Simulation summary

formula	symmetry	theory	E_surf [J m⁻²]
rhombohedral Sc₂MnAl₃(011̄2) slab	No. 166	r2SCAN	1.63